compound, system, functional, remark, result
gaseous NHF2, name: difluoroamine, CCSD(T)//ωB97X-D3(BJ), -, IE_v 12.31 eV
gaseous SiCl3(SH), name: trichloro(sulfanyl)silane, r2SCAN-D4//ωB97X-D3(BJ), not checked against measurements, IE_v 10.12 eV; IE_ad 9.82 eV; adiabatic EA 0.83 eV; first VDE of the corresponding monoanion 2.85 eV